Calculated properties

With r²SCAN, we obtain for cubic barium yttrium platinum oxide (Ba2YPtO6) [Fm-3m] an on-site magnetic moment m_Pt of 0.34 μ_B and an on-site magnetic moment m_O of 0.09 μ_B.
With r²SCAN+rVV10, we obtain for triclinic PtB2S4O16 [P-1] an E(VB) − E(VB−1) of 0.22 eV.
Calculations on Np-237 Mossbauer data on tetragonal cesium neptunium oxide (Cs4Np3O10) [I4/mmm] with r²SCAN yield an average isomer shift relative to NpAl2 of -39 mm/s.
With r²SCAN+rVV10, we obtain for monoclinic KNbOCl4 [C2] an electron effective mass m* of 2.50 m_0.
Calculations on MnAuTe2 [P21/m] with r²SCAN+rVV10 yield a mean Bader basin volume V_Bader of Mn of 12.7 Å^3, a mean Bader basin volume V_Bader of Au of 31.5 Å^3 and a mean Bader basin volume V_Bader of Te of 33.8 Å^3.
Calculations on orthorhombic rubidium thallium palladium bromide (RbTlPdBr4) [Pmmm] with r²SCAN+rVV10 shifted to the HSE06 gap yield a real part of the refractive index for E ∥ a at 589 nm of 1.85, a refractive index n_b at 589 nm of 2.16 and a c-axis refractive index at 589 nm of 2.12.
Calculations on tetragonal YCuZnGa2 intermetallic [I-4m2] with r²SCAN yield an intraband plasma frequency of 6.21 eV, a Fermi-surface rms average of v_F of 9.03 ×10⁵ m/s, a figure of merit ρ_0λ of 12.1 ×10⁻¹⁶ Ω m², a lowest Drude plasma frequency of 5.75 eV, a maximum plasma frequency of 7.04 eV and a ρ × λ (best axis) of 9.51 ×10⁻¹⁶ Ω m².
Calculations on monoclinic lithium silver plutonium oxide (LiAg2PuO4) [P2/m] with r²SCAN yield a nearest-neighbour Pu–O distance of 1.97 Å, a nearest-neighbour Li–O distance of 2.03 Å and a nearest-neighbour Ag–O distance of 2.06 Å.